r2SCAN predicts that Mg2ZnSSe2 (space group Imm2) has a lowest q = 0 optical phonon frequency ν_opt (minus sign if imaginary) of 74.29 1/cm, an orientationally averaged electronic relative permittivity ε_r,∞ of 4.651 and a static refractive index n(0) averaged over directions of 2.157.